- bare ruthenium(0001), reaction RuO4 → RuO3* + O* at a full inhibitor layer of 1,3-dimethylimidazol-2-ylidene (bound by IMe → C5H7N2* + ½ H2; 3.8 per nm²), less one molecule per cell,, 1.57 nm² cell, gas at 10 Pa: transition-state theory on optB88-vdW//r2SCAN+rVV10 (remark: not checked against measurements; a structure isn't fully relaxed; from a constrained structure, not a true saddle; its electronic state is in doubt; other bonds change too; with estimated vibrations) log10 of the site-normalized net reaction rate in s⁻¹ at 150 °C, with competing channels neglected 4.3, log10 of the site-normalized net reaction rate in s⁻¹ at 250 °C, with competing channels neglected 4.3, log10 of the site-normalized net reaction rate in s⁻¹ at 350 °C, with competing channels neglected 4.2
- amorphous SiO₂ surface bearing 4.1 OH groups per nm², reaction [C4H6O2]H* + RuO4 → [C4H6O2]ORuO2(OH)* at a full inhibitor layer of butanoic acid (bound by nPrCOOH + OH* → C4H7O2* + H2O; 3.4 per nm²), less one molecule per cell,, 1.45 nm² cell, gas at 10 Pa: transition-state theory on HSE06-D3(BJ)//r2SCAN+rVV10 (remark: not checked against measurements; its electronic state is in doubt; one patch of a glass that a learned potential made; the slab has a lower form; with estimated vibrations) log10 of the site-normalized net reaction rate in s⁻¹ at 150 °C, with competing channels neglected -5.8, log10 of the site-normalized net reaction rate in s⁻¹ at 250 °C, with competing channels neglected -4.6, log10 of the site-normalized net reaction rate in s⁻¹ at 350 °C, with competing channels neglected -3.7
- amorphous Si3N4 with 4.3 NH2 and 4.3 NH per nm², carrying the product of Ru(dmbd)(CO)3 → Ru(dmbd)(CO)2* + CO, reaction Ru(dmbd)(CO)2* + H2 → Ru(dmbd)(CO)(H2)* + CO (with the co-reactant's H-H bond parted), 1.16 nm² cell, gas at 10 Pa: transition-state theory on r2SCAN+rVV10 (remark: not checked against measurements; its edge-sharing tetrahedra may be unusually reactive; one patch of a glass that a learned potential made; the ligand could probably leave far faster unaided; the slab has a lower form; with estimated vibrations) log10 of the site-normalized net reaction rate in s⁻¹ at 150 °C, with competing channels neglected -22.5, log10 of the site-normalized net reaction rate in s⁻¹ at 250 °C, with competing channels neglected -17.7, log10 of the site-normalized net reaction rate in s⁻¹ at 350 °C, with competing channels neglected -14.4, log10 of the site-normalized net reaction rate in s⁻¹ at 450 °C, with competing channels neglected -12.1
- bare tungsten(110), reaction [CH2O]* + Hf(NMe2)4 → NMe2* + [CH2O]Hf(NMe2)3* (Hf(NMe2)4 = tetrakis(dimethylamido)hafnium) at a full inhibitor layer of trimethoxy(propyl)silane (bound by Si(nPr)(OMe)3 → SiC5H13O2* + CH2O* + ½ H2; 2.0 per nm²), 1.48 nm² cell, gas at 10 Pa: transition-state theory on r2SCAN+rVV10 (remark: not checked against measurements; an unconfirmed saddle; the product can fall back, so it assumes a further step that takes 1 s; with estimated vibrations) log10 of the site-normalized net reaction rate in s⁻¹ at 150 °C, with competing channels neglected -28.1, log10 of the site-normalized net reaction rate in s⁻¹ at 250 °C, with competing channels neglected -26.5, log10 of the site-normalized net reaction rate in s⁻¹ at 350 °C, with competing channels neglected -25.4